DFT results

transition-state theory on ωB97M-V//r²SCAN+rVV10 predicts that the reaction O-[C3H9Si]* + AlH3(NMe3) → O-AlH2(NMe3)* + [C3H9Si]H (AlH3(NMe3) = trihydrido(trimethylamine)aluminium) at a full inhibitor layer of (dimethylamino)trimethylsilane (bound by SiMe3(NMe2) + H* → SiC3H9* + C2H7N; 2.8 per nm²), less one molecule per cell, on amorphous SiO$_{2}$ surface bearing 4.1 OH groups per nm² (supercell area 1.45 nm², p$_{gas}$ = 10 Pa) (remark: not checked against measurements; from a constrained structure, not a true saddle; one patch of a glass that a learned potential made; the slab has a lower form; with estimated vibrations) has a common logarithm of the forward reaction rate coefficient (per second, from the adsorbed state) at 250 °C of 2.0.
transition-state theory on rev-vdW-DF2//r²SCAN+rVV10 predicts that the reaction MoO2Cl2 → MoO2Cl* + Cl* at a full inhibitor layer of methanesulfonic acid (bound by MeSO3H → CH3SO3* + ½ H2; 5.6 per nm²) on TiN(100) (clean surface) (supercell area 1.78 nm², p$_{gas}$ = 10 Pa) (remark: not checked against measurements; from a constrained structure, not a true saddle; its electronic state is in doubt; with estimated vibrations) has a common logarithm of the forward reaction rate coefficient (per second, from the adsorbed state) at 400 °C of -27.1.